Simulation summary

1. LuAlGeO5 in Amm2, external pressure of 6 GPa: PET-OMAD-S+D3(BJ) (machine-learned potential) mean atomic volume 11.2 Å^3/atom
2. NaZnSb in P4/nmm: PBE+SOC computed E_gap 0.00 eV
3. ReBiO4 in Cmcm, -2% axial strain in the [001] direction: DFT (PBE) density of states within about 0.4 eV of the Fermi energy 0.228 states/eV per atom
4. ZrNbRu2Si2 in Pm, +2% equibiaxial strain in (010): WC density of states within about 0.4 eV of the Fermi energy 0.723 states/eV per atom
5. Ta2IrCo5 in Amm2: DFT (r2SCAN) (remark: doubtful: it includes the strain energy of another functional's geometry) heat of formation -0.16 eV atom⁻¹
6. LaMn4Al8 in I4/mmm: DFT (PBEsol) magnetization M 0.65 μB/atom
7. La5Pb3Cl in P63/mcm: DFT (PBEsol) mean atomic volume 30.3 Å^3/atom
8. VSnS2Se2 in P3m1, +2.25% equibiaxial strain in (0001): rev-vdW-DF2 density of states within about 0.2 eV of the Fermi energy 0.346 states/eV per atom, spin polarization ratio near the Fermi energy 78.45 %, highest spin magnetic moment among all atomic sites 1.194 μB
9. Ta3NbO10 in Pm, +0.8% equibiaxial strain in (001): PET-MAD-S 1.6 (machine-learned potential) mean atomic volume 14.0 Å^3/atom
10. TaSbO5 in Cmmm, external pressure of 10 GPa: HSE06@PBE computed E_gap 2.61 eV
11. AuCd in P-6m2: PW91 density of states within about 0.2 eV of the Fermi energy 0.305 states/eV per atom
12. TiOHCl in Pmm2: BLYP magnetization M 0.40 μB/atom